{"formula": "V4AgS8", "sg": "I-4m2", "case": "(001) surface, 9.6 Å film", "xc": "r2SCAN+D3(BJ)", "remark": "doubtful: the reference from which the result counts may be unsound", "specific surface energy [J m-2]": 0.13}
{"formula": "LaBi2Sb2", "sg": "Cmcm", "case": "(001) surface, 7.1 Å film", "xc": "HSE06 hybrid DFT", "remark": "doubtful: it includes the strain energy of another functional's geometry", "specific surface energy [J m-2]": 0.44}